Task: estimate the HSE06 on r²SCAN geometries result for a Ga atom (bonded to 4 O; 3.26 Å from the defect) at an O vacancy holding two H (charge +2; as one H on metal and a hydroxyl; the missing O was bonded to 3 Ga; nearest metals Ga at 1.7 Å, Ga at 2.1 Å, Ga at 2.9 Å, Ga at 3.3 Å and Ga at 3.4 Å) in amorphous-phase Ga2O3 (remark: such values missed their lab check; a learned potential made the glass).
Answer: ⁷¹Ga QCC (C_Q) -21.8 MHz

Task: estimate the LAK on r²SCAN geometries result for a Ga atom (bonded to 4 O at 1.78 to 1.90 Å) in amorphous Ga-Zn oxide (Ga:Zn = 5:1) (defect-free, quenched sample 5) (remark: such values missed their lab check; a learned potential made the glass).
Answer: ⁷¹Ga QCC (C_Q) -15.4 MHz